First-principles data

When a surface Si atom (bonded to 3 Si, and to B of the adsorbate; 0.1 Å below the adsorbate-free surface's top heavy atom) beside intact adsorbed BMe3 on bare (100)-oriented silicon surface with asymmetric dimers in a primitive (2×2) pattern (adsorption density 0.85 nm⁻²) is calculated with r2SCAN ΔSCF on r2SCAN+rVV10 geometries (remark: its lab check passed, but had no case like this; at best metastable, as a reacted form is lower), the Si 2p3/2 BE (vs. E_vac of the adsorbate-free surface, one-point calibration to experiment) is 103.79 eV, the XPS chemical shift of Si 2p3/2 from the substrate component is -0.45 eV, the Si 2p3/2 CLS in the initial-state approximation, relative to the substrate peak is -0.48 eV and the final-state contribution to the Si 2p3/2 core-level shift relative to the substrate peak is 0.03 eV.
We ran PBEsol ΔSCF on r2SCAN+rVV10 geometries on a surface Si atom (bonded to 3 O, and to S of the adsorbate; 1.2 Å below the adsorbate-free surface's top heavy atom) beside adsorbed atomic S on low-cristobalite SiO2 (101) facet terminated by single silanols at 4.9/nm² (adsorption density 0.61 nm⁻²) (remark: its lab check passed, but had no case like this; at best metastable, as a reacted form is lower; a bond of the surface opens) and found that its Si 2p3/2 BE (vs. E_vac of the adsorbate-free surface, one-point calibration to experiment) is 107.97 eV and its XPS chemical shift of Si 2p3/2 from the substrate component is -0.43 eV.